DFT results

crystal, system, theory, remark, result
M-phase (P21/c) Hf0.5Zr0.5O2 (010) film with 7 layers of metal ions and vacuum on both sides, "interleaved Hf and Zr atomic planes, adsorbate-free", r²SCAN+rVV10, not checked against measurements, surface energy (mean of both faces) 1.72 J/m²; energy relative to the bulk monoclinic (P21/c) phase 406.5 meV per cation; magnitude of the difference between its faces' vacuum levels 0.02 eV
freestanding (112)-oriented tetragonal ZrO2 (P42/nmc) thin film with a thickness of 3 cation layers, "symmetry-restricted bare slab, Miller indices for a 3.6 × 3.6 × 5.2 Å cell", r²SCAN on r²SCAN+rVV10 geometries, not checked against measurements; keeps its phase only while its symmetry is held, surface energy (mean of both faces) 1.81 J/m²; energy relative to the bulk monoclinic (P21/c) phase 1474.4 meV per cation; magnitude of the difference between its faces' vacuum levels 0.00 eV
free-standing slab model of the (100) surface of polar orthorhombic Pmn2_1 HfO2 containing 8 cation layers, "bare slab, Miller indices for a 3.4 × 5.1 × 3.8 Å cell", PBEsol on r²SCAN+rVV10 geometries, not checked against measurements, surface energy (mean of both faces) 1.83 J/m²; energy relative to the bulk monoclinic (P21/c) phase 671.4 meV per cation; energy of the crystal that it was cut from relative to the bulk monoclinic (P21/c) phase 115.1 meV per cation; magnitude of the difference between its faces' vacuum levels 0.01 eV
free-standing brookite TiO2 nanosheet with (100) faces and 6 cation layers, "bare slab, lateral cell dimensions optimized, areas based on the original cut, indices in the 9.2 × 5.4 × 5.1 Å basis", PBEsol on r²SCAN+rVV10 geometries, not checked against measurements, surface energy (mean of both faces) 0.95 J/m²; magnitude of the difference between its faces' vacuum levels 0.00 eV